First-principles data

| Compound | Symmetry | System | Theory | Remark | Result |
|---|---|---|---|---|---|
| orthorhombic KScRu2O6 | Imm2 | Bi-for-Ru substitution, 1/6 substitution | r²SCAN | - | density of states within about 0.4 eV of the Fermi level 0.237 states/eV per atom; spin polarisation near the Fermi level -73.36 %; net spin moment of the cell 11 μB; largest spin moment on one atom 1.329 μB |
| orthorhombic Ir5In3 | Cmmm | neutral vacant Ir site (site 2 of 3), calculated in a cell of 32 atoms | GGA-PBEsol | - | density of states within about 0.4 eV of the Fermi level 0.905 states/eV per atom |
| tetragonal TaV2Mn3 | P4/mmm | neutral vacant Mn site (next to 6 Mn, 4 Ta and 4 V), 24-atom cell, chemical potentials of the pure elements | r²SCAN+rVV10 | - | defect formation energy 2.28 eV |
| monoclinic V3PtN | C2/m | (100) slab, 13.2 Å thin film | PET-OMat-S (machine-learned potential) | - | surface energy 2.54 J/m2 |
| tetragonal In5Al2PAs6 | I-4m2 | - | r²SCAN | - | lattice constant a 4.207 Å; lattice constant c 41.69 Å |
| tetragonal Ga2GeTe | I-42d | (110) slab, 12.6 Å thin film | HSE | - | electron affinity 3.82 eV |
| cubic La6In2CO | Fm-3m | Zn-for-In substitution, 1/8 substitution | GGA-PBEsol | doubtful | substitution energy 1.31 eV |
| monoclinic Ba2Sn3O8 | C2/m | - | HSE | - | lattice constant a 12.60 Å; lattice constant b 6.482 Å; lattice constant c 5.465 Å; density 6.011 g/cm³; mean distance to the nearest neighbour 2.137 Å; β of the conventional cell 110.1 ° |
| rhombohedral IrRh2In4 | R-3m | (10-11) slab, 7.7 Å thin film | SCAN+rVV10 | - | work function 4.26 eV |
| Np2Pd2In | P4/mbm | (100) surface, 3.8 Å film | PBEsol+SOC | not the ground state | net moment 1.63 μB/atom |
| trigonal Ir5Rh2Co7 | P3m1 | Pt-for-Co substitution (site 6 of 7), 14.3% Pt substitution | LDA | - | density of states within about 0.4 eV of the Fermi level 2.004 states/eV per atom; largest spin moment on one atom 0.002 μB; spin polarisation near the Fermi level -6.95 % |
| LaHCl2 | R3m | sheet, 1 layer | rVV10 | - | energy of formation -1.96 eV/atom |
| Ta2WSi2 | P4/mbm | neutral W vacancy, 30-atom cell, from the pure elements | GGA-PBEsol | - | defect formation energy 1.84 eV |
| IrNi4 | I4/m | (110) surface, 11.9 Å film | GGA-PBEsol | - | work function 4.64 eV |
| Mg2Sc2Ir4B | I4/mmm | C substituting for B, 1 in 4 | r²SCAN+SOC | - | density of states within about 0.4 eV of the Fermi level 0.276 states/eV per atom |
| Pt6Cu5Al | C2/m | Zn substituting for Cu (site 3 of 3), 1 in 15 | GGA-PBEsol | - | density of states within about 0.4 eV of the Fermi level 0.579 states/eV per atom |
| ScAuZnAl | F-43m | (110) surface, 9.1 Å film | HSE | - | calculated band gap 0.00 eV |
| CeOsSi3 | I4mm | neutral Ce vacancy, 25-atom cell | mBEEF | - | density of states within about 0.4 eV of the Fermi level 0.935 states/eV per atom |
| tetragonal Au2Zn2In | I4/mmm | (100) slab, 9.2 Å thin film | r²SCAN | - | mean distance to the nearest neighbour 2.653 Å; distance between the film's outermost nuclei 7.359 Å; shortest distance between two atoms 2.559 Å |
| orthorhombic TaMn2Co3 | Cmmm | - | PBEsol+SOC | - | net moment 1.62 μB/atom |
| elpasolite Cs2NaLaCl6 | Fm-3m | neutral Cl self-interstitial, calculated in a cell of 30 atoms | r²SCAN | - | net spin moment of the cell 1 μB |
| Zr6SiGe5 | C2 | - | LDA | doubtful: it includes the strain energy of another functional's geometry | energy of mixing from ZrSi and ZrGe in the Cmcm structure 3.931 meV/atom |
| monoclinic CoNi2Se4 | C2/m | (001) slab, 15.9 Å thin film | HSE | - | calculated band gap 0.00 eV |
| Mg4Co3IrSn4 | I-42m | - | r²SCAN | doubtful: the cell isn't fully relaxed | volume 18.6 Å³/atom |